r2SCAN run on YGa2Al in P4/mmm finished: occupation n_3p per Al atom = 1.8, centre of gravity of the occupied Al 3p states with respect to the Fermi energy = -3.43 eV
r2SCAN+rVV10 run on C10H24Ga2I6P2 in P-1 finished: m_e* at 21° from b = 1.5 m_e, m_e* at 17° from [1−11] = 2.3 m_e, CB effective mass m_e* at 17° from the a* direction = 7.7 m_e
r2SCAN run on Cs2TcO4 in Pnma finished: d_NN(Tc–O) = 1.76 angstrom, d_NN(Cs–O) = 3.03 angstrom
r2SCAN run on La2Au4AlSi3 in P-4m2 finished: occupation n_3p per Al atom = 2.2, centre of gravity of the occupied Al 3p states with respect to the Fermi energy = -3.71 eV, occupation n_3p per Si atom = 3.0, centre of gravity of the occupied Si 3p states with respect to the Fermi energy = -3.66 eV